First-principles data

In3SiCN3 in Pm, No. 6 / PET-OMat-S (machine-learned potential) / E_f: 0.0 eV atom⁻¹
ZnLuGaSe2STe in P1, No. 1 / optB88-vdW / E_f: -1.0 eV atom⁻¹
Zr2MoPt in Fm-3m / mBEEF / E_f: -0.7 eV atom⁻¹
MgSnCl6 in R-3 / r²SCAN-L / E_f: -1.4 eV atom⁻¹
CuPtAl2 in Cmmm, No. 65 / PBEsol (remark: doubtful: it relaxed to a cell whose proportions differ from the given one's by over 8%) / E_f: -0.6 eV atom⁻¹
CaRu2Al3 in P4/mmm, No. 123 / rev-vdW-DF2 / E_f: -0.5 eV atom⁻¹
K2MgSiTe4 in I-4, No. 82 / LDA / E_f: -0.7 eV atom⁻¹
BiGaSeTe2 in R-3m, No. 166 / HSE06 (remark: doubtful: it includes the strain energy of another functional's geometry) / E_f: -0.3 eV atom⁻¹
CrAuTe4 in P2/m, No. 10 / LDA (remark: not the ground state; doubtful: it includes the strain energy of another functional's geometry) / E_f: 0.0 eV atom⁻¹
Rb2AlH5 in P4/mmm / RPA@r²SCAN / E_f: -0.3 eV atom⁻¹
CdLa2 in Cmcm, No. 63 / PBEsol / E_f: -0.2 eV atom⁻¹
Sn2Bi2Te5 in Cm, No. 8 / r²SCAN+SOC / E_f: -0.2 eV atom⁻¹
BaPdSbO6 in P312, No. 149 / rMS-RPBEl / E_f: -1.3 eV atom⁻¹
Ca2MgCdO4 in Cmmm, No. 65 / LDA (remark: doubtful: it includes the strain energy of another functional's geometry) / E_f: -2.7 eV atom⁻¹
La4Lu2O9 in P3m1, No. 156 / HSE06 (remark: doubtful: it includes the strain energy of another functional's geometry) / E_f: -3.5 eV atom⁻¹
As2O2Te in I4/mmm, No. 139 / LDA / E_f: -0.7 eV atom⁻¹
CaAgAsO4 in Cmcm, No. 63 / optB88-vdW / E_f: -1.8 eV atom⁻¹
Zn2TeSe in Cm, No. 8 / HSE06 / E_f: -0.6 eV atom⁻¹
W2Ru3Ir3 in Amm2, No. 38 / HSE06 / E_f: -0.4 eV atom⁻¹
Ti4C3 in C2/m, No. 12 / PBEsol / E_f: -0.8 eV atom⁻¹
In3Al2GaP6 in C2/m, No. 12 / MS-B86bl / E_f: -0.1 eV atom⁻¹
TiNi2P2 in P-3m1, No. 164 / PBEsol / E_f: -0.9 eV atom⁻¹
Hf3Ru2Ni in P4/mmm, No. 123 / PET-OMat-S (machine-learned potential) / E_f: -0.6 eV atom⁻¹
Hf3MoC4 in Pmmm / PBEsol / E_f: -0.7 eV atom⁻¹
Au7Co in Fm-3m, No. 225 / r²SCAN (remark: not the ground state) / E_f: 0.1 eV atom⁻¹
Ge7Si3 in R3m, No. 160 / BEEF-vdW / E_f: 0.0 eV atom⁻¹
Cu2In2SnSb in P-4m2 / HSE06 / E_f: 0.0 eV atom⁻¹
Ta2WMoC4 in Amm2 / PBEsol / E_f: -0.2 eV atom⁻¹
SnGeMo2O8 in Imm2, No. 44 / SCAN (remark: not the ground state; doubtful: it includes the strain energy of another functional's geometry) / E_f: -2.0 eV atom⁻¹
InBiSnS in R3m, No. 160 / AM05 (remark: doubtful: it includes the strain energy of another functional's geometry) / E_f: -0.1 eV atom⁻¹
CsRb2BiF6 in R3, No. 146 / r²SCAN / E_f: -2.8 eV atom⁻¹
Ba2ZrHfO6 in P4/mmm, No. 123 / HSE06 / E_f: -3.4 eV atom⁻¹